DFT results

When a surface Rh atom (bonded to 9 Rh, and to P of the adsorbate; level with the adsorbate-free surface's top heavy atom; one of 2 alike) beside reacted PCl3 (split into P (on Rh) and 3 × Cl (on Rh)) on pristine Rh(111) (adsorbed at an areal density of 1.01/nm²) is calculated with r2SCAN+rVV10 (remark: other products may be lower), the shortest Rh-Rh bond distance is 2.63 Å, the longest Rh–Rh bond is 2.78 Å and the d(Rh–P_ads) is 2.21 Å.